Computed values

DFT (PBE) gives GeMoSi3Ti3 (Pm) (+1.5% biaxial strain parallel to (001)) a distance from molybdenum to the furthest atom in its first coordination sphere of 2.810 Å and an out-of-plane strain normal to (001) of -1.598 %. PBE+D3(BJ) predicts that a freestanding sheet of GeI4Sn (under an in-plane biaxial strain of +1.5%) has a calculated bandgap energy of 1.80 eV. DFT (r2SCAN) gives AgHgO (P4/mmm) an atomic volume of 18.1 A^3/atom. DFT (LDA) predicts that Ga3N2As (I-4m2) has an atomic volume of 14.3 A^3/atom.